According to DFT (PBEsol), Y$_{2}$LiKGe$_{2}$S$_{6}$ (space group No. 11) has a shear modulus of 17 GPa and a Young's modulus of 41 GPa. At the DFT (r2SCAN) level, SrTa6O16 (space group Amm2) shows a volume per atom of 12.9 Å³/atom. At the hybrid DFT (HSE06) level, copper titanium oxide (Cu$_{3}$TiO$_{4}$) (space group No. 12) shows a computed E$_{gap}$ of 2.14 eV. In experiments on Cu3TiO4 (phase not stated), the optical gap is 2.15 eV ((Ahν)^1/2 plot, UV-Vis DRS Tauc plot). At the DFT (r2SCAN) level, Bi$_{4}$Ca$_{12}$SrSe$_{2}$Br$_{10}$ (space group No. 139) shows an enthalpy of formation of -1.87 eV atom⁻¹.